DFT results

With r²SCAN+U, we obtain for MnV2F6 (space group C2/m) a net spin moment of 0.00 Bohr magnetons per atom.

With r2SCAN, we obtain for BeGaB3O7 (space group P63mc) a net spin moment of 0.00 Bohr magnetons per atom.

Calculations on Cu4Be3Zn (space group P4/mmm) with r2SCAN yield a net spin moment of 0.00 Bohr magnetons per atom.

Calculations on TiVB2 (space group Pmma) with PBEsol yield a net spin moment of 0.00 Bohr magnetons per atom.